{"compound": "tetragonal S3 Se1 Zn4", "space_group": "I-42m", "method": "DFT-HSE06", "theoretical VBM–CBM gap [eV]": 3.09}
{"compound": "F-43m ZnSe(110) on Fm-3m SrS(100)", "method": "r2SCAN+rVV10", "work of separation [J/m2]": 0.324, "shortest interatomic distance across the interface [Å]": 2.35, "interface dipole (ID) [eV]": 0.799}
{"compound": "Fm-3m Al(100) on Cmc21 Mg2PN3(100)", "method": "r2SCAN+rVV10", "remark": "this method failed a lab check: work of separation", "work of separation [J/m2]": 1.26}
{"compound": "tetragonal Cu6 Nb1 Ta1 Te8", "space_group": "P-4m2", "method": "DFT-r2SCAN", "theoretical VBM–CBM gap [eV]": 1.16}
{"compound": "Nb(110)/CaTiO3(001) (orthorhombic perovskite structure) interface", "method": "r2SCAN+rVV10", "interface distance d_int [Å]": 1.46}
{"compound": "film of L12 VRh3(110) on tetragonal YSi2(001), lattice match 2", "method": "r2SCAN+rVV10", "work of separation [J/m2]": 5.15, "shortest interatomic distance across the interface [Å]": 2.26, "contact potential across the interface [eV]": -0.238}
{"compound": "film of orthorhombic MgTe2O5(010) on tetragonal SnO2(101)", "method": "r2SCAN+rVV10", "work of separation [J/m2]": 1.35, "shortest interatomic distance across the interface [Å]": 1.99, "interface dipole (ID) [eV]": -0.481}
{"compound": "Al0.1875Ga0.8125N/Al0.8125Ga0.1875N on AlN(0001)", "method": "HSE06+SOC", "electron barrier from the first layer into the second layer [eV]": 0.840, "theoretical band gap of the first layer [eV]": 3.69, "theoretical band gap of the second layer [eV]": 5.18}
{"compound": "Pd(110)/1L-MoSSe (Se side down)", "method": "r2SCAN+rVV10 with HSE06 band edges", "remark": "this method failed a lab check: a barrier's change between two contacts, against spectra", "n-type SBH [eV]": 1.12, "p-type SBH [eV]": 0.830}
{"compound": "film of fcc Al(110) on zircon-type YVO4(100)", "method": "r2SCAN+rVV10", "shortest interatomic distance across the interface [Å]": 1.82, "interface dipole (ID) [eV]": -0.367}
{"compound": "film of hexagonal VB2(10-11) on rhombohedral RbErS2(10-14)", "method": "r2SCAN+rVV10 with HSE06 band edges", "remark": "this method failed a lab check: a barrier's change between two metals on one substrate; 4f levels left out", "n-type SBH [eV]": 0.945, "p-type SBH [eV]": 2.22}
{"compound": "film of cubic MgPd(111) on α-SrUO4(01-12)", "method": "r2SCAN+rVV10", "remark": "this method failed a lab check: work of separation", "work of separation [J/m2]": 1.25}
{"compound": "4H-SiC covered by a-BaO", "method": "dielectric-dependent PBE0", "remark": "a learned potential made the glass", "theoretical band gap of the dielectric [eV]": 3.70}
{"compound": "P21/c Ca3WO6(010) on Cmce P(010), fit 2", "method": "r2SCAN+rVV10", "work of separation [J/m2]": 0.565, "shortest interatomic distance across the interface [Å]": 1.71, "interface dipole (ID) [eV]": -1.63}
{"compound": "orthorhombic BiVO4(010) on cubic PrN(100)", "method": "r2SCAN+rVV10 with HSE06 band edges", "remark": "4f levels left out", "hole barrier from the film into the substrate [eV]": -3.11, "electron barrier from the substrate into the film [eV]": 0.0244}
{"compound": "Fm-3m Co2MnGe(100) on C2/m Al2O3(100)", "method": "r2SCAN+rVV10", "shortest interatomic distance across the interface [Å]": 2.11, "interface dipole (ID) [eV]": 1.12}